Formula; Space group; Functional; Result
BaRh; P63/mmc, no. 194; r2SCAN+rVV10; "exfoliation energy 28.5 meV/Å²; exfoliation energy 119 meV/atom; layer states at Fermi level 1.03 per eV per atom; layer work function 2.29 eV; layer net moment 0.33 μB per formula unit"
CaBiSe2F; P4/nmm; r2SCAN+rVV10; "exfoliation energy 32.9 meV/Å²; exfoliation energy 54 meV/atom; layer ionisation energy 5.18 eV; layer electron affinity 4.17 eV"
Ba8Ag3Au; R-3m; r2SCAN+rVV10; "exfoliation energy 31.0 meV/Å²; exfoliation energy 205 meV/atom; layer states at Fermi level 0.76 per eV per atom; layer work function 2.55 eV; layer thickness between outermost nuclei 3.49 Å"
Bi2Ge2Te5; P-3m1; r2SCAN+rVV10; "exfoliation energy 19.2 meV/Å²; exfoliation energy 34 meV/atom; layer ionisation energy 5.18 eV"
Sc2BrCl3; C2/m, no. 12; r2SCAN+rVV10; "exfoliation energy 12.8 meV/Å²; exfoliation energy 48 meV/atom; layer ionisation energy 4.21 eV; layer electron affinity 3.83 eV"
IrNb3S8; C2/c, no. 15; r2SCAN+rVV10; "exfoliation energy 23.1 meV/Å²; exfoliation energy 75 meV/atom; layer states at Fermi level 0.32 per eV per atom; layer work function 5.43 eV; layer thickness between outermost nuclei 3.32 Å"
titanium(I) fluoride (TiF); R-3m, no. 166; r2SCAN+U+rVV10; "exfoliation energy 17.4 meV/Å²; exfoliation energy 33 meV/atom; layer work function 4.50 eV; layer thickness between outermost nuclei 4.73 Å; layer spacing in the crystal 6.98 Å"
AlSiS; R-3m; r2SCAN+rVV10; "exfoliation energy 15.3 meV/Å²; exfoliation energy 30 meV/atom; layer ionisation energy 4.79 eV; layer electron affinity 3.55 eV"